Calculated properties

formula & symmetry & case & theory & result \\
\hline
AlGaIn2P4 & P3m1 & neutral Al self-interstitial, 32-atom simulation cell & r2SCAN & displacement d_max of the most displaced host atom 0.078 Å \\
Sn2Zn2LaMg2 (11-20) surface & R-3m & thickness t = 4.7 Å & HSE06 & calculated band gap 0.00 eV \\